{"compound": "Tl2ClI", "space_group": "P4/mmm", "method": "GGA-PBE", "elastic stiffness constant C13 [GPa]": 6.27, "elastic stiffness constant C33 [GPa]": 34.75, "elastic stiffness constant C44 [GPa]": 3.34, "ν_H": 0.319}
{"compound": "Al₂AsSb", "space_group": "No. 115", "method": "r²SCAN", "elastic stiffness constant C13 [GPa]": 46.96, "elastic stiffness constant C33 [GPa]": 99.64, "elastic stiffness constant C44 [GPa]": 47.97}
{"compound": "InGaSe₂", "space_group": "No. 186", "method": "PBE+D3(BJ)", "elastic stiffness constant C13 [GPa]": 10.58, "elastic stiffness constant C33 [GPa]": 37.45, "elastic stiffness constant C44 [GPa]": 8.80}
{"compound": "BaSnO₂", "space_group": "No. 99", "method": "optB88-vdW", "elastic stiffness constant C13 [GPa]": 43.77, "elastic stiffness constant C33 [GPa]": 45.68, "elastic stiffness constant C44 [GPa]": 19.89, "ν_H": 0.342}
{"compound": "scandium orthoaluminate (ScAlO₃)", "space_group": "No. 160", "method": "GGA-PBEsol", "elastic stiffness constant C13 [GPa]": 148.4, "elastic stiffness constant C33 [GPa]": 306.4, "elastic stiffness constant C44 [GPa]": 124.8, "ν_H": 0.296, "speed of sound (longitudinal, polycrystalline) [km/s]": 9.335, "polycrystalline transverse sound velocity [km/s]": 5.022, "expt.": "ScAlO3 (perovskite, Pnma): longitudinal speed of sound 10.08 km/s (isotropic aggregate), transverse speed of sound 5.72 km/s (isotropic aggregate)"}
{"compound": "Ti2NBr", "space_group": "P-6m2", "method": "GGA-PBEsol", "elastic stiffness constant C13 [GPa]": 60.19, "elastic stiffness constant C33 [GPa]": 297.2, "elastic stiffness constant C44 [GPa]": 78.90}
{"compound": "delta-WN", "space_group": "P-6m2", "method": "r²SCAN", "elastic stiffness constant C13 [GPa]": 300.0, "elastic stiffness constant C33 [GPa]": 759.4, "elastic stiffness constant C44 [GPa]": 137.4, "ν_H": 0.304, "speed of sound (longitudinal, polycrystalline) [km/s]": 6.417, "polycrystalline transverse sound velocity [km/s]": 3.406}
{"compound": "In2AsSb", "space_group": "P-4m2", "method": "revPBE", "remark": "doubtful", "elastic stiffness constant C13 [GPa]": 28.67, "elastic stiffness constant C33 [GPa]": 58.08, "elastic stiffness constant C44 [GPa]": 26.51}
{"compound": "PdSe", "space_group": "P42/mmc", "method": "GGA-PBEsol", "elastic stiffness constant C13 [GPa]": 102.2, "elastic stiffness constant C33 [GPa]": 192.5, "elastic stiffness constant C44 [GPa]": 7.71, "ν_H": 0.436, "speed of sound (longitudinal, polycrystalline) [km/s]": 3.834, "polycrystalline transverse sound velocity [km/s]": 1.286}
{"compound": "NaSr2AsI2", "space_group": "P-6m2", "method": "GGA-PBEsol", "elastic stiffness constant C13 [GPa]": 11.07, "elastic stiffness constant C33 [GPa]": 52.45, "elastic stiffness constant C44 [GPa]": 7.18, "ν_H": 0.305, "speed of sound (longitudinal, polycrystalline) [km/s]": 3.091, "polycrystalline transverse sound velocity [km/s]": 1.638}
{"compound": "LiNiO2", "space_group": "P4/mmm", "method": "GGA-PBEsol", "elastic stiffness constant C13 [GPa]": 102.6, "elastic stiffness constant C33 [GPa]": 493.0, "elastic stiffness constant C44 [GPa]": 111.8, "ν_H": 0.279, "speed of sound (longitudinal, polycrystalline) [km/s]": 7.878, "polycrystalline transverse sound velocity [km/s]": 4.362}
{"compound": "molybdenum monoarsenide (MoAs)", "space_group": "No. 109", "method": "DFT-LDA", "elastic stiffness constant C13 [GPa]": 158.7, "elastic stiffness constant C33 [GPa]": 270.4, "elastic stiffness constant C44 [GPa]": 86.25}
{"compound": "zinc silicon nitride (ZnSiN₂)", "space_group": "No. 160", "method": "GGA-PBEsol", "elastic stiffness constant C13 [GPa]": 95.62, "elastic stiffness constant C33 [GPa]": 369.6, "elastic stiffness constant C44 [GPa]": 78.13}
{"compound": "CaPbSe₂", "space_group": "No. 166", "method": "GGA-PBEsol", "elastic stiffness constant C13 [GPa]": 39.95, "elastic stiffness constant C33 [GPa]": 83.53, "elastic stiffness constant C44 [GPa]": 43.64, "ν_H": 0.260, "speed of sound (longitudinal, polycrystalline) [km/s]": 3.868, "polycrystalline transverse sound velocity [km/s]": 2.203}
{"compound": "Mg₅ZnSe₆", "space_group": "No. 123", "method": "r²SCAN", "elastic stiffness constant C13 [GPa]": 39.90, "elastic stiffness constant C33 [GPa]": 124.6, "elastic stiffness constant C44 [GPa]": 48.47}
{"compound": "BAlAsSb", "space_group": "No. 156", "method": "GGA-PBE", "elastic stiffness constant C13 [GPa]": 27.29, "elastic stiffness constant C33 [GPa]": 195.1, "elastic stiffness constant C44 [GPa]": 39.96, "ν_H": 0.219, "Vickers hardness predicted by an empirical model [GPa]": 8.038, "speed of sound (longitudinal, polycrystalline) [km/s]": 5.655}